Calculated properties

We ran DFT (PBEsol) on CuCo$_{2}$Ca$_{2}$O$_{5}$ (space group Amm2) (remark: doubtful: the cell and its end members may not have kept one structure) and found that its Ca$_{2}$Cu$_{3}$O$_{5}$–Ca$_{2}$Co$_{3}$O$_{5}$ mixing energy (Cmmm endmembers as reference) is 5.710 meV/atom.